1. AsCdGeP (Cc, no. 9), Al-for-Ge substitution: r2SCAN with HSE06 band edges transition level above valence band (0/-1) 0.01 eV, transition level below conduction band (0/-1) 1.01 eV
2. Ba$_2$O$_6$SnTi (Fm$\bar{3}$m, no. 225), N-for-O substitution: HSE06 transition level above valence band (+1/0) 1.31 eV, transition level below conduction band (+1/0) 3.18 eV, transition level above valence band (0/-1) 1.71 eV, transition level below conduction band (0/-1) 2.77 eV
3. cubic scandium(III) oxide (Ia$\bar{3}$, no. 206), pair made of a N-for-O substitution and a N-for-O substitution: r2SCAN (remark: the host may rearrange around N_O–N_O(+4)) transition level above valence band (+4/+3) 0.28 eV
4. sinoite (disilicon dinitride oxide), pair made of a missing N atom and an Al-for-Si substitution: r2SCAN (remark: Al_Si–v_N can rearrange into a lower defect) transition level above valence band (0/-1) 3.46 eV, transition level above valence band (-1/-2) 4.16 eV
5. AlVO4 (C2/m), Mo on V's site: HSE06 (remark: further charges may be stable) transition level above valence band (+1/0) 2.81 eV, transition level below conduction band (+1/0) 1.06 eV
6. zircon (ZrSiO$_4$), silicon–oxygen divacancy: r2SCAN (remark: v_O–v_Si(+2) can rearrange into a lower defect; the host may rearrange around v_O–v_Si(+2); the host may rearrange around v_O–v_Si(+1); v_O–v_Si can rearrange into a lower defect) transition level above valence band (+2/+1) 0.47 eV
7. strontium titanium oxide (P4mm, no. 99), La-for-Sr substitution: r2SCAN with HSE06 band edges (remark: By its imaginary polar vibration the perfect crystal would distort at 0 K, and these numbers are for the undistorted form) transition level above valence band (+1/0) 3.36 eV, transition level below conduction band (+1/0) 0.00 eV
8. Hg2GeO4 (Fddd), Li on Hg's site: DD-RSH-CAM (remark: further charges may be stable) transition level above valence band (+1/-1) 1.34 eV, transition level below conduction band (+1/-1) 1.84 eV
9. α-calcium difluoride, pair made of a missing Ca atom and an O-for-F substitution: HSE06 (remark: O_F–v_Ca(-3) may not be converged; O_F–v_Ca can rearrange into a lower defect) transition level above valence band (-2/-3) 6.21 eV, transition level below conduction band (-2/-3) 3.24 eV
10. CdCu$_2$Se$_3$SnTe (Cm, no. 8), Al-for-Sn substitution: r2SCAN+rVV10 with HSE06 band edges transition level above valence band (0/-1) 0.04 eV, transition level below conduction band (0/-1) 0.56 eV
11. zircon-type scandium orthoarsenate (I4$_1$/amd, no. 141), Cl-for-O substitution: HSE06 transition level above valence band (+1/-1) 3.54 eV, transition level below conduction band (+1/-1) 2.46 eV
12. ordered MgTe$_{0.25}$Se$_{0.5}$S$_{0.25}$ (P$\bar{4}$m2, no. 115), missing Te atom: r2SCAN+rVV10 with HSE06 band edges transition level above valence band (+2/+1) 1.20 eV, transition level below conduction band (+2/+1) 1.67 eV, transition level above valence band (+1/0) 1.20 eV, transition level below conduction band (+1/0) 1.66 eV, transition level above valence band (0/-1) 2.45 eV, transition level below conduction band (0/-1) 0.42 eV